Simulation summary

- rutile cell of 12 TiO$_2$ formula units in which 4 Zn and 8 Ta occupy Ti sites, lowest-energy arrangement found, stress-free, space group P42/mnm, axes of the ideal rutile cell with a ≤ b, single domain at 0 K, clamped strain: DFT (LDA) (remark: the same calculation in r2SCAN+rVV10 missed its lab check; undoped rutile TiO2 comes out much too soft) isotropic average of the static dielectric tensor 35.7, static dielectric constant along a 36.0, b-axis static k value 36.0, static permittivity parallel to the c axis 35.1
- monoclinic (P21/c) HfO2 with Sr on 3.12% of the cation sites and Ta on 6.25% of the cation sites, stress-free, one quasi-random Hf29Ta2SrO64 cell: DFT-r2SCAN ⟨ε^S⟩, static relative permittivity 18.5, minimum principal value of the static relative permittivity tensor at fixed strain 15.0, intermediate principal value of the clamped static dielectric tensor 19.3, largest principal low-frequency dielectric constant, clamped (fixed strain) 21.1
- perovskite BaZrO$_3$ with 1 Zn substituting for Zr and 1 O vacancy per 8 formula units, T = 0 K, single domain, strain fixed at the zero-stress geometry, most favorable configuration found, SG Cm, pseudocubic a ≤ b ≤ c: DFT (LDA) (remark: the same calculation in r2SCAN+rVV10 missed its lab check; the cell is polar, so this may be a frozen ferroelectric's response) isotropic average of the static dielectric tensor 40.2, static dielectric constant along a 38.4, b-axis static k value 38.4, static permittivity parallel to the c axis 43.7
- Pr-doped tetragonal (P42/nmc) ZrO$_2$ with Pr on 18.8% of cation sites and compensating vacancies on 4.69% of O sites, relaxed lattice parameters and positions (zero stress), one Zr$_{26}$Pr$_6$O$_{61}$ SQS, no configurational averaging: r2SCAN+rVV10 (remark: this method missed its lab check; the tetragonal cell is distorted, and is tetragonal only on average; nearer to cubic than to tetragonal) ⟨ε^S⟩, static relative permittivity 32.1, minimum principal value of the static relative permittivity tensor at fixed strain 28.0, intermediate principal value of the clamped static dielectric tensor 31.3, largest principal low-frequency dielectric constant, clamped (fixed strain) 36.9